Computed values

[ωB97X-D3(BJ)] gaseous Hf(NMe2)3(OH)⁺, doublet, cation of: tris(dimethylamido)(hydroxo)hafnium: highest Hirshfeld spin population on one dimethylamido ligand = 0.91, Hirshfeld spin population on the hydroxo ligand = 0.00
[ωB97X-D3(BJ)] gaseous SiBr(NMe2)3⁻, doublet, anion of: bromotris(dimethylamino)silane (remark: the ion is at best metastable): highest Hirshfeld spin population on one dimethylamido ligand = 0.13
[ωB97X-D3(BJ)] gaseous Si(NMe2)3(OH)⁺, doublet, cation of: tris(dimethylamino)(hydroxy)silane: highest Hirshfeld spin population on one dimethylamido ligand = 0.50, Hirshfeld spin population on the hydroxo ligand = 0.00
[ωB97X-D3(BJ)] gaseous Si(NMe2)3(OiPr)⁺, doublet, cation of: tris(dimethylamino)(isopropoxy)silane: highest Hirshfeld spin population on one dimethylamido ligand = 0.61, Hirshfeld spin population on the isopropoxo ligand = 0.00
[ωB97X-D3(BJ)] gaseous Si(NMe2)3(OMe)⁺, doublet, cation of: tris(dimethylamino)(methoxy)silane: highest Hirshfeld spin population on one dimethylamido ligand = 0.63, Hirshfeld spin population on the methoxo ligand = 0.00